[r2SCAN] InGaZnO₄ in the amorphous state, In atom (bonded to 4 O and 1 H; to 5 O without the defect; 2.01 Å from the defect) at an O vacancy holding one H (charge +1; as H on metal; the missing O was bonded to 1 In and 2 Zn; nearest metals Zn at 2.0 Å, In at 2.1 Å, Zn at 2.3 Å, Ga at 2.8 Å and Ga at 3.0 Å) (remark: such values missed their lab check, which had only other elements; a learned potential made the glass): quadrupole coupling C_Q of ¹¹⁵In = -170 MHz, field-gradient asymmetry η = 0.74
[r2SCAN with semicore states] In₂O₃ in the amorphous state, In atom (bonded to 6 O at 2.10 to 2.30 Å) (the higher in coupling of 2 such), defect-free quenched configuration #1 (remark: such values missed their lab check, which had only other elements; a learned potential made the glass): quadrupole coupling C_Q of ¹¹⁵In = 202 MHz
[r2SCAN] amorphous indium gallium zinc oxide with an atomic ratio of In:Ga:Zn = 2:1:1, In atom (with a share of the trapped electrons; neighbours O at 2.11, 2.20, 2.23, 2.37 and 2.41 Å; nearest metal Ga at 2.87 Å; 1.83 Å from the defect) at an O vacancy (charge 0; the missing O was bonded to 1 In, 1 Ga and 1 Zn; nearest metals Ga at 1.4 Å, In at 1.8 Å, Zn at 2.0 Å, In at 3.6 Å and In at 3.8 Å) (remark: such values missed their lab check, which had only other elements; a learned potential made the glass; the sign means little, as η is near 1): quadrupole coupling C_Q of ¹¹⁵In = -143 MHz, field-gradient asymmetry η = 0.94
[LAK on r2SCAN geometries] a-In-Zn-O (cation ratio In:Zn = 1:2), In atom (bonded to 5 O; to 6 O without the defect; 2.84 Å from the defect) at an O vacancy (charge +2; the missing O was bonded to 4 In; nearest metals In at 2.1 Å, In at 2.2 Å, In at 2.4 Å, In at 2.8 Å and Zn at 3.0 Å) (remark: such values missed their lab check, which had only other elements; a learned potential made the glass; includes a lasting rearrangement of the glass): quadrupole coupling C_Q of ¹¹⁵In = 166 MHz
[HSE06 on r2SCAN geometries] amorphous indium gallium zinc oxide with an atomic ratio of In:Ga:Zn = 10:1:1, In atom (bonded to 6 O; to 4 O without the defect; 3.44 Å from the defect) at an O vacancy (charge +2; the missing O was bonded to 3 In; nearest metals In at 1.7 Å, In at 2.3 Å, In at 2.4 Å, In at 3.1 Å and In at 3.3 Å) (remark: such values missed their lab check, which had only other elements; a learned potential made the glass; includes a lasting rearrangement of the glass): quadrupole coupling C_Q of ¹¹⁵In = -280 MHz
[r2SCAN] amorphous indium gallium zinc oxide with an atomic ratio of In:Ga:Zn = 2:1:2, In atom (bonded to 5 O; 3.86 Å from the defect) at an O vacancy (charge +2; the missing O was bonded to 2 In, 1 Ga and 1 Zn; nearest metals Ga at 2.1 Å, Zn at 2.4 Å, In at 2.4 Å, In at 2.6 Å and Ga at 3.2 Å) (remark: such values missed their lab check, which had only other elements; a learned potential made the glass): quadrupole coupling C_Q of ¹¹⁵In = -317 MHz, field-gradient asymmetry η = 0.19
[r2SCAN with semicore states] a-In-Zn-O (cation ratio In:Zn = 5:1), In atom (bonded to 6 O at 2.14 to 2.43 Å), defect-free quenched configuration #1 (remark: such values missed their lab check, which had only other elements; a learned potential made the glass): quadrupole coupling C_Q of ¹¹⁵In = -220 MHz
[LAK on r2SCAN geometries] amorphous indium gallium zinc oxide with an atomic ratio of In:Ga:Zn = 4:2:3, In atom (bonded to 6 O; 2.44 Å from the defect) at interstitial H (charge -1; as a hydroxyl; nearest metals In at 2.4 Å, In at 2.5 Å, Ga at 2.9 Å, Ga at 2.9 Å and In at 3.1 Å) (remark: such values missed their lab check, which had only other elements; a learned potential made the glass; it may ionize in a larger cell; metals trap two of the electrons, and in HSE06 such forms are almost never as stable as charge +1; includes a lasting rearrangement of the glass): quadrupole coupling C_Q of ¹¹⁵In = 258 MHz